Within r2SCAN, Na₂HgGe₂S₆ in Cc, No. 9 is found to have a calculated direct gap E_g^dir of 2.43 eV and a bandgap calculated with spin–orbit coupling (SOC) of 2.43 eV.
AgH₂F₃ in C2/c, No. 15 was studied in HSE06, where its calculated direct gap E_g^dir equals 4.35 eV, its bandgap calculated with spin–orbit coupling (SOC) equals 4.19 eV and its calculated smallest same-k valence-to-conduction gap with SOC equals 4.26 eV.
Within r2SCAN+rVV10, CsKZrSe₃ in C2/c, No. 15 is found to have a calculated direct gap E_g^dir of 2.03 eV.
Within HSE06, ordered Hg₀.₅Zn₀.₅S in I-42d, No. 122 is found to have a calculated direct gap E_g^dir of 1.62 eV, a bandgap calculated with spin–orbit coupling (SOC) of 1.62 eV and a calculated smallest same-k valence-to-conduction gap with SOC of 1.62 eV.
CaAgTeBr in R-3m, No. 166 was studied in HSE06, where its calculated direct gap E_g^dir equals 2.59 eV, its bandgap calculated with spin–orbit coupling (SOC) equals 2.34 eV and its calculated smallest same-k valence-to-conduction gap with SOC equals 2.34 eV.
AgAl₅Te₈ in F-43m, No. 216 was studied in r2SCAN+rVV10, where its calculated direct gap E_g^dir equals 0.60 eV and its bandgap calculated with spin–orbit coupling (SOC) equals 0.34 eV.
Within HSE06, FeGeOSe in Pca21 is found to have a calculated direct gap E_g^dir of 1.92 eV.
Within HSE06, LiRuF4 in P21/c is found to have a calculated direct gap E_g^dir of 2.86 eV.